We ran strained cells' levels (r2SCAN, without spin-orbit coupling) on Cd2GeTe4 [I-4] (temperature: 600, bands: hse06, carriers: electrons, doping: 19) and found that its deformation potential Ξ of the conduction band is 2.9 eV. We ran r2SCAN on CdPt4PdSr4 [C2/m] and found that its magnetic moment is 0.00 μB/atom.